| Formula | Space group | System | Theory | Remark | Result |
|---|---|---|---|---|---|
| MgSiO$_{3}$ | Imm2 | point defect Mg$_\text{Si}^{0}$ (site 1 of 2), simulation box of 30 atoms | r2SCAN+rVV10 | - | net spin magnetisation per cell 2 μB; largest single-site spin moment (m$_{max}$) 0.320 μB |
| FrMnF$_{3}$ | Pm$\bar{3}$m | point defect V$_\text{F}^{0}$, simulation box of 30 atoms | GGA-PBEsol | - | net spin magnetisation per cell 1 μB; largest single-site spin moment (m$_{max}$) 4.348 μB |
| Na3CrCl6 | P-31c | Br substituting for Cl, 1 in 24 | r²SCAN | - | net spin magnetisation per cell 12 μB; largest single-site spin moment (m$_{max}$) 2.842 μB |
| Ga$_{5}$Al$_{3}$P$_{8}$ | Pm | point defect V$_\text{P}^{0}$ (site 3 of 8), simulation box of 32 atoms | r²SCAN | doubtful | net spin magnetisation per cell 0.333 μB; largest single-site spin moment (m$_{max}$) 0.042 μB |
| Li$_{3}$NbO$_{4}$ | I$\bar{4}$3m | point defect Cd$_\text{Li}$, 1 out of 12 | r²SCAN | - | net spin magnetisation per cell 1 μB; largest single-site spin moment (m$_{max}$) 0.344 μB |
| ScAg$_{3}$As$_{2}$O$_{8}$ | C2/m | point defect N$_\text{O}$ (site 1 of 3), 1 out of 16 | DFT-LDA | - | net spin magnetisation per cell 1 μB; largest single-site spin moment (m$_{max}$) 0.790 μB |
| zircon LuVO$_{4}$ | - | point defect P$_\text{O}$, 4.17% P doping | mBEEF | - | net spin magnetisation per cell 1.001 μB; largest single-site spin moment (m$_{max}$) 0.358 μB |
| Rb2NaLiTe2 | P-4m2 | neutral Li vacancy, 24-atom cell | GGA-PBEsol | - | net spin magnetisation per cell 0.985 μB; largest single-site spin moment (m$_{max}$) 0.084 μB |
| In$_{3}$GaSe$_{4}$ | R3m | point defect Sn$_\text{In}$ (site 2 of 3), 1 out of 12 | DFT-LDA | doubtful: the moment doesn't fit the electron count, so bands are partly filled on this k-mesh | net spin magnetisation per cell 0.543 μB; largest single-site spin moment (m$_{max}$) 0.066 μB |
| Rb$_{2}$PuCl$_{6}$ | P$\bar{3}$m1 | point defect Bi$_\text{Pu}$, 16.7% Bi doping | PBEsol+SOC | doubtful: the moment doesn't fit the electron count, so bands are partly filled on this k-mesh | net spin magnetisation per cell 17.33 μB; largest single-site spin moment (m$_{max}$) 3.720 μB; maximum absolute site-resolved orbital moment m$_{orb}$ 2.919 μB |
| Ge5Si2 | Cm | neutral Ge vacancy (site 7 of 10), 42-atom cell | r2SCAN+rVV10 | doubtful: the moment doesn't fit the electron count, so bands are partly filled on this k-mesh | net spin magnetisation per cell 1 μB; largest single-site spin moment (m$_{max}$) 0.163 μB |
| Gd$_{5}$Sb$_{3}$ | P6$_{3}$/mcm | point defect Sb$_\text{i}^{0}$, simulation box of 32 atoms | GGA-PBEsol | doubtful | net spin magnetisation per cell 147.6 μB |